Calculated properties

Within PBE0, the vacancy–vacancy complex (V_O–V_O) in beta-gallia (space group C2/m) is found to have a (2+/0) level relative to the valence band maximum of 3.32 eV.